r2SCAN+rVV10 gives SeTe (No. 225) an interband contribution to ε_2 at 3 eV of 0.43 and an interband contribution to ε_2 at 5 eV of 0.35.

r2SCAN predicts that Pt3SnY4 (No. 25) has an interband contribution to ε_2 at 3 eV of 11 and an interband contribution to ε_2 at 5 eV of 8.0.

r2SCAN gives CSc2SiY (No. 123) an interband contribution to ε_2 at 3 eV of 15 and an interband contribution to ε_2 at 5 eV of 7.7.

r2SCAN+rVV10 gives BiSc2Te (No. 57) an interband contribution to ε_2 at 3 eV of 9.4 and an interband contribution to ε_2 at 5 eV of 10.